DFT results

We ran PBEsol on HSE06 geometries on Hf on Al's site next to Ti on Al's site in wurtzite AlN (P63mc) (charge 0, spin 1, about C1 symmetry, nucleus: Al with 4 N at 1.85 to 1.90 Å, 3.15 Å from the atom with the most spin) (remark: the isotropic part lacks core polarization) and found that its ²⁷Al isotropic hyperfine coupling constant is 23.3 MHz and its ²⁷Al anisotropic hyperfine constant b (A∥ = a + 2b) is 1.15 MHz.